mBJ predicts that a neutral vacancy on the N sublattice (site 2 of 2) in β-N4Si3 [P6_3/m, #176] (28-atom cell) (remark: doubtful) has a net spin moment of the cell of 0.500 μB and a largest spin moment on one atom of 0.088 μB.
DFT-PBE predicts that Si at the Sb position in a sheet of BiMnSbTe4 (1 in 4) has a net spin moment of the cell of 19 μB and a largest spin moment on one atom of 4.358 μB.
DFT-PBEsol gives Pb at the Sc position in O3Sc2 [R-3c, #167] (25% Pb) (remark: doubtful: the moment doesn't fit the electron count, so bands are partly filled on this k-mesh) a net spin moment of the cell of 0.861 μB and a largest spin moment on one atom of 0.146 μB.
mBJ predicts that Ba at the Y position in tetragonal ClOY (1 in 8) has a net spin moment of the cell of 1 μB and a largest spin moment on one atom of 0.194 μB.